Calculated properties

Task: estimate the MACE-MPA-0+D3(BJ) (machine-learned potential) result for Si<sub>2</sub>GeO<sub>6</sub> [C222] (remark: doubtful: the cell and its end members may not have kept one structure).
Answer: ΔE<sub>mix</sub> vs. P6222 SiO<sub>2</sub> and P6222 GeO<sub>2</sub> 3.934 meV/atom